4H-SiC, fluorine at the carbon position next to interstitial fluorine, 4H polytype, charge +1, spin 1/2, on the quasi-cubic site of C, about C1 symmetry, nucleus: Si with 1 F at 1.76 Å and 3 C at 1.83 to 1.85 Å, 3.64 Å from the atom with the most spin
functional: DD-PBE0 on HSE06 geometries
remark: probably depends on the cell's size; the isotropic part lacks core polarization
isotropic hyperfine constant a(²⁹Si): -23.7 MHz
anisotropic ²⁹Si hyperfine constant b (A∥ = a + 2b): -12.6 MHz

diamond cubic Si (Fd-3m), Pt on Si's site next to interstitial C, charge +1, spin 1/2, about Cs symmetry, nucleus: Si with 4 Si at 2.34 to 2.37 Å, 3.43 Å from the atom with the most spin, mean of 2 alike
functional: DFT-HSE06
remark: the isotropic part lacks core polarization
isotropic hyperfine constant a(²⁹Si): -22.2 MHz
anisotropic ²⁹Si hyperfine constant b (A∥ = a + 2b): -3.62 MHz

β-Si3N4, nitrogen interstitial, charge -2, spin 1/2, about C1 symmetry, nucleus: Si with 5 N at 1.77 to 1.86 Å, 1.79 Å from the atom with the most spin
functional: PBEsol on HSE06 geometries
remark: this charge is never the stable one; the isotropic part lacks core polarization
isotropic hyperfine constant a(²⁹Si): 23.7 MHz
anisotropic ²⁹Si hyperfine constant b (A∥ = a + 2b): -3.05 MHz

low quartz (SiO2), interstitial fluorine next to interstitial hydrogen, charge +1, spin 1/2, about C1 symmetry, nucleus: Si with 4 O at 1.59 to 1.69 Å, 1.69 Å from the atom with the most spin
functional: PBEsol on HSE06 geometries
remark: HSE06, which gave the structure, may spread the hole too far; the isotropic part lacks core polarization
isotropic hyperfine constant a(²⁹Si): 18.7 MHz
anisotropic ²⁹Si hyperfine constant b (A∥ = a + 2b): -0.55 MHz

sinoite (Si2N2O), oxygen divacancy, charge -1, spin 1/2, about Cs symmetry, nucleus: Si with 1 O at 1.64 Å and 3 N at 1.72 to 1.73 Å, 3.07 Å from the atom with the most spin, mean of 2 alike
functional: DD-PBE0 on HSE06 geometries
remark: the isotropic part lacks core polarization
isotropic hyperfine constant a(²⁹Si): -56.7 MHz
anisotropic ²⁹Si hyperfine constant b (A∥ = a + 2b): -2.33 MHz